Simulation summary

Within RPBE ΔSCF on r2SCAN+rVV10 geometries, an N atom (bonded to 2 C and Hf) of intact adsorbed Hf(NEt2)4 on pristine Ru(0001) (adsorbed at an areal density of 0.63/nm²) (remark: its lab check passed, but had no case like this; the hole is probably overscreened in this small cell; a charge-transfer final state, so the main line may lie higher) is found to have a core-level N 1s binding energy (from the Fermi level, calibrated to one measured line) of 397.79 eV. Within HSE06 on r2SCAN geometries, an O atom (bonded to 3 In; 3.53 Å from the defect) at an O vacancy holding one H (charge -1; as H on metal; the missing O was bonded to 3 Ga; nearest metals Ga at 1.6 Å, In at 2.2 Å, Ga at 2.3 Å, Ga at 2.9 Å and Ga at 3.4 Å) in amorphous In-Ga-O with In:Ga = 1:2 (remark: such values missed their lab check; a learned potential made the glass; metals trap two of the electrons, and in HSE06 such forms are almost never as stable as charge +1; the sign means little, as η is near 1) is found to have a quadrupole coupling C_Q of ¹⁷O of 5.61 MHz. Within r2SCAN on HSE06 geometries, Bi on the Hf site in baddeleyite-type hafnium oxide (charge 0, spin 1/2, about C1 symmetry, nucleus: O with 2 Hf at 2.06 to 2.07 Å and 1 Bi at 2.19 Å, 2.19 Å from the atom with the most spin) (remark: this charge is never the stable one) is found to have a net spin on the atom (in its Voronoi cell) of 0.079 electrons. Within G0W0@ωB97X-D3(BJ)//ωB97X-D3(BJ), gaseous CH2 (name: methylene) (remark: not checked against measurements) is found to have a binding energy of occupied level 1 (counted from the highest, with levels of like energy grouped) of 10.3 eV, a binding energy of occupied level 2 (counted from the highest, with levels of like energy grouped) of 11.4 eV, a binding energy of occupied level 3 (counted from the highest, with levels of like energy grouped) of 15.8 eV, a binding energy of occupied level 4 (counted from the highest, with levels of like energy grouped) of 16.6 eV, a binding energy of occupied level 5 (counted from the highest, with levels of like energy grouped) of 20.5 eV and a binding energy of occupied level 6 (counted from the highest, with levels of like energy grouped) of 22.7 eV. A Ga atom (bonded to 4 O; to 5 O without the defect; 2.19 Å from the defect) at an O vacancy holding two H (charge 0; as two H on metals; the missing O was bonded to 3 Ga; nearest metals Ga at 1.9 Å, Ga at 2.2 Å, Ga at 2.6 Å, Ga at 2.7 Å and Ga at 2.9 Å) in amorphous form of Ga₂O₃ was studied in r2SCAN (remark: not checked against measurements; a learned potential made the glass; with the core hole its sign may differ), where its initial-state Ga 1s binding-energy shift (relative to its element's mean in the defect-free film) equals 0.42 eV and its initial-state Ga 1s binding-energy shift (relative to the same atom without the defect) equals 0.43 eV. Within r2SCAN on r2SCAN+rVV10 geometries, a Cl atom (bonded to H and 3 F) of intact adsorbed ClF3 on Si₀.₅Ge₀.₅(100) slab with one Si-bound OH and one Ge-bound H per dimer, alternating between the two sides of the row (adsorbed at an areal density of 0.82/nm²) (remark: one random arrangement of the alloy; at best metastable, as a reacted form is lower) is found to have a Bader charge of Cl (ground state) of 0.94 e. aluminum- and yttrium-doped Pca2_1 HfO₂ with the two dopants on 3.12% and 3.12% of the cation sites respectively and 1.56% of the O sites vacant for charge compensation (zero stress, single Hf₃₀AlYO₆₃ SQS, single domain, axis 1 ∥ long axis, axis 3 ∥ P (fluorite reference)) was studied in PBEsol (remark: not checked against measurements), where its elastic constant C44 equals 82 GPa, its elastic constant C55 equals 77 GPa and its elastic constant C66 equals 117 GPa. The reaction Br* + H* → HBr(g) (recombinative desorption) at neighbouring atoms of two dimers in one row (Ge-Br and Sn-H) on otherwise H-covered Ge(001)-2×1 (2.56 nm² cell) was studied in r2SCAN+rVV10 (remark: this method missed its lab check on barriers; the saddle may be that of another motion), where its activation barrier equals 1.76 eV, its reverse barrier (from the adsorbed products) equals 0.00 eV and its overall barrier (largest rise from any state to a later one, desorption included) equals 2.12 eV. An In atom (neighbours O at 2.04, 2.09, 2.13, 2.13 and 2.39 Å; nearest metal Ga at 3.12 Å; 2.67 Å from the defect) at an O vacancy (charge +2; the missing O was bonded to 1 In and 2 Ga; nearest metals Ga at 2.5 Å, In at 2.7 Å, In at 3.4 Å, Ga at 3.6 Å and Ga at 3.7 Å) in amorphous In-Ga-O with In:Ga = 1:5 was studied in r2SCAN (remark: not checked against measurements; a learned potential made the glass; includes a lasting rearrangement of the glass; without the cell's charged background, about 0.2 eV higher per unit of positive charge; with the core hole its sign may differ), where its initial-state In 1s binding-energy shift (relative to its element's mean in the defect-free film) equals 0.47 eV and its initial-state In 1s binding-energy shift (relative to the same atom without the defect) equals 0.44 eV. Within rev-vdW-DF2, gaseous Al2(C11H23NO3)2(Me)2 in the saturated vapor over solid Al2(C11H23NO3)2(Me)2 (C11H23NO3 has SMILES COCCN(CC(C)(C)[O-])CC(C)(C)[O-]) (molecular crystal, SG P1̄, 1 f.u./primitive cell) (remark: this method missed its lab check on differences between like compounds; melting and decomposition are ignored; this method overstates metal-organics' vapor pressures, on average over tenfold; this functional's sublimation energies depend on the pseudopotentials) is found to have a mole fraction (at the temperature where the vapor pressure is 1 Torr) of 0.97. F on the O site neighboring Al on the Sn site in rutile tin dioxide (space group P4₂/mnm) (charge +1, spin 1/2, about Cs symmetry, nucleus: Sn with 6 O at 2.06 to 2.07 Å, 4.62 Å from the atom with the most spin) was studied in HSE06, where its net spin on the atom (in its Voronoi cell) equals 0.000 electrons. An O atom (bonded to 1 In and 2 Zn; to 2 In and 2 Zn without the defect; 2.84 Å from the defect) at an O vacancy with one H 3.9 Å away (charge +1; as H on metal; the missing O was bonded to 1 In and 3 Zn; the metals nearest to the vacant site are Zn at 2.0 Å, Zn at 2.1 Å, Zn at 2.4 Å, In at 2.5 Å and In at 3.0 Å) in amorphous In-Ga-Zn oxide (In:Ga:Zn = 3:1:1) was studied in r2SCAN (remark: not checked against measurements; a learned potential made the glass; without the cell's charged background, about 0.2 eV higher per unit of positive charge; with the core hole its sign may differ), where its initial-state O 1s binding-energy shift (relative to its element's mean in the defect-free film) equals -0.06 eV and its initial-state O 1s binding-energy shift (relative to the same atom without the defect) equals 0.08 eV. Mg on the Mo site in alpha-molybdenum ditelluride was studied in r2SCAN+rVV10 with HSE06 band edges (remark: a charge may not be stable), where its transition level above valence band (+1/0) equals 0.11 eV and its transition level below conduction band (+1/0) equals 1.08 eV. P on the Si site neighboring B on the Si site in 4H-silicon carbide (space group P6₃mc) (4H polytype, charge 0, Cs symmetry, local vibrational mode: the 3rd highest of 3 found about its light atoms, in a phonon gap) was studied in r2SCAN (remark: its lab check passed, but had no case like this; the defect has a further local mode, which wasn't calculated), where its isotope shift of the harmonic wavenumber (¹⁰B in place of ¹¹B at the defect's B) equals 7.0 cm-1. the gas-phase reaction GeCl₄ + CH₃CH(CH₃)OH → GeCl₃OCH(CH₃)₂ + HCl was studied in PBE0-D3(BJ)//ωB97X-D3(BJ) (remark: the same calculation in ωB97M-V missed its lab check on activation energies), where its activation enthalpy at 298 K (from separated reactants, singlet path) equals 53.0 kJ/mol. A Ga atom (bonded to 4 O at 1.79 to 1.93 Å) in amorphous Ga-Zn-O with Ga:Zn = 1:1 (undefected host, quenched structure no. 4) was studied in r2SCAN with semicore states (remark: such values missed their lab check; a learned potential made the glass), where its quadrupole coupling C_Q of ⁷¹Ga equals -28.3 MHz.